Calculated properties

Q: What does B3LYP-D4/C-PCM give for the first transition state in the aqueous cleavage of the Si-Si bond of SiH3-SiH3 (a cluster model of silicon) by water (helped by NH3) (3 further explicit waters, etchant at 1 mol/L, associative path; at this point: Si-O forms and H transfer)?
A: The Si-Si distance (bond to the leaving group) is 2.344 Å, the magnitude of the imaginary frequency is 100 cm-1, the Si-O distance (forming bond) is 2.207 Å and the angle between the forming bond and the bond to the leaving group is 82 degrees.

Q: What does ωB97X-D3(BJ) give for the gas-phase silylation SiH2I2 + Si2H6 → SiH3SiHI2 + SiH4?
A: The Si-Si distance (new bond in the first product) is 2.32 Å, the Si-Si Mayer bond order (new bond in the first product) is 0.93, the Hirshfeld charge on the Si at the reaction site in the first product is 0.16 e, the Si-H distance (new bond in the second product) is 1.48 Å, the Si-H Mayer bond order (new bond in the second product) is 0.96 and the Hirshfeld charge on the Si in the second product is 0.29 e.

Task: estimate the B3LYP-D4/C-PCM result for the intermediate in the aqueous oxidation of the Si-Si bond of Si(SiH3)(NH2)(OH)-SiH3 (a cluster model of silicon with nitrogen) by peracetic acid (3 further explicit waters, etchant at 1 mol/L, multistep oxidation; at this point: adduct).
Answer: Si-Si distance (bond to the leaving group) 2.364 Å

Q: What does B3LYP-D4/C-PCM give for the second transition state in the aqueous oxidation of the Si-Si bond of Si(SiH3)2(OH)-SiH3 (a cluster model of silicon) by peracetic acid with HF (3 further explicit waters, etchant at 1 mol/L, its parts already together, multistep oxidation; at this point: Si-O forms, Si-Si breaks and O-O breaks)?
A: The Si-Si distance (bond to the leaving group) is 2.424 Å and the magnitude of the imaginary frequency is 342 cm-1.

Q: What does B3LYP-D4/C-PCM give for the transition state in the aqueous cleavage of the Si-Si bond of Si(SiH3)2(OH)-SiH3 (a cluster model of silicon) by water (1 further explicit water, in pure water, direct path with no adduct; at this point: Si-O forms, Si-Si breaks and H transfer)?
A: The Si-Si distance (bond to the leaving group) is 3.337 Å, the magnitude of the imaginary frequency is 105 cm-1, the Si-O distance (forming bond) is 1.755 Å and the angle between the forming bond and the bond to the leaving group is 71 degrees.

Task: estimate the B3LYP-D4/C-PCM result for the fourth transition state in the aqueous cleavage of the Si-Si bond of SiH(OSiH3)(SiH3)-SiH3 (a cluster model of silicon's native oxide) by F⁻ (3 further explicit waters, etchant at 1 mol/L, associative path; at this point: H transfer).
Answer: Si-Si distance (bond to the leaving group) 4.210 Å and magnitude of the imaginary frequency 983 cm-1

Task: estimate the B3LYP-D4/C-PCM result for the third transition state in the aqueous cleavage of the Si-Si bond of Si(OH)3-SiH3 (a cluster model of silicon) by F⁻ with NH4⁺ (3 further explicit waters, etchant at 1 mol/L, its parts already together, associative path; at this point: H transfer).
Answer: Si-Si distance (bond to the leaving group) 4.012 Å and magnitude of the imaginary frequency 883 cm-1

Q: What does B3LYP-D4/C-PCM give for the third transition state in the aqueous cleavage of the Si-Si bond of SiH2(OH)-SiH3 (a cluster model of silicon) by F⁻ (3 further explicit waters, etchant at 1 mol/L, associative path; at this point: H transfer)?
A: The Si-Si distance (bond to the leaving group) is 4.084 Å and the magnitude of the imaginary frequency is 763 cm-1.